reaction acac* → CH3C(CH)O* + CH3CO* on Si-terminated CoSi2(111), acac: acetylacetonate by harmonic transition-state theory on optB88-vdW//rev-vdW-DF2 (remark: the same calculation in rev-vdW-DF2 missed its lab check on barriers) -> log₁₀ of the forward rate constant k_f (s⁻¹) at 200 °C 4.3, log₁₀ of the forward rate constant k_f (s⁻¹) at 300 °C 5.5, log₁₀ of the forward rate constant k_f (s⁻¹) at 400 °C 6.4, log10 of the backward rate constant in site⁻¹ s⁻¹ at 300 °C and unit coverages 3.0